Computed values

HSE06 on r2SCAN geometries predicts that an In atom (bonded to 5 O at 2.08 to 2.30 Å) in amorphous InGaZnO4 (defect-free, quenched sample 8) (remark: such values missed their lab check, which had only other elements; a learned potential made the glass; the sign means little, as η is near 1) has a ¹¹⁵In quadrupolar coupling constant C_Q of -238 MHz.